Computed values

Al$_3$Pt$_4$ScCa$_2$ (space group P$\bar{4}$m2) by PBEsol -> density of states within about 0.4 eV of the Fermi level 0.513 states/eV per atom
YLa$_3$Sb$_4$ (space group Cmmm), V$_{\mathrm{Sb}}^{0}$ (next to 5 La and 1 Y), cell size N$_{atoms}$ = 32 by HISS -> density of states within about 0.4 eV of the Fermi level 0.221 states/eV per atom
Al$_2$MnCr, (110)-oriented film, approximately 10 Å thick, with Ga on the outermost Al sites by r2SCAN (remark: doubtful) -> net moment 0.01 μB per atom
TaTiO$_4$ (space group Cmm2), Zr$_{\mathrm{Ti}}$ (site 2 of 3), 1 out of 6 by PET-OMat-S (machine-learned potential) -> substitution energy -0.66 eV
IrAg$_2$F$_6$ (space group P$\bar{3}$1m), V$_{\mathrm{F}}^{0}$, cell size N$_{atoms}$ = 27 by r²SCAN+rVV10 -> density of states within about 0.4 eV of the Fermi level 0.295 states/eV per atom, spin polarisation near the Fermi level -70.00 %, net spin moment of the cell 2 μB, largest spin moment on one atom 0.455 μB
molybdenum diarsenide (110) surface (space group C2/m), film thickness 12.1 Å by TASK -> work function 4.55 eV
HgNaPS$_4$ (space group I$\bar{4}$) by r2SCAN -> energy of formation -0.57 eV per atom
Al$_3$N$_2$P (space group Cm), V$_{\mathrm{P}}^{0}$ (site 2 of 2), 36-site supercell, all Δμ = 0 relative to the elemental phases by HSE06 (remark: doubtful: it includes the strain energy of another functional's geometry) -> defect formation energy 1.90 eV
GaO (space group Immm), (010) surface, 9.9 Å film by HISS (remark: doubtful: it includes the strain energy of another functional's geometry) -> surface energy 0.56 J/m²
Y2ScAlN4 (space group I-4), neutral Sc-on-Al antisite, 40-atom cell by HSE06 -> calculated widest gap near the Fermi level 3.201 eV, calculated gap between filled and empty levels 3.201 eV
Nb2CSTe (space group P3m1), sheet, 3 layers by LDA (remark: doubtful) -> work function 6.02 eV
Mn2CoAl (space group F-43m), Na substituting for Mn (next to 4 Co and 4 Mn), 1 in 16 by PBEsol+DMFT -> largest lasting moment of a d shell in the paramagnet 3.267 μB, largest instantaneous moment of a d shell 3.495 μB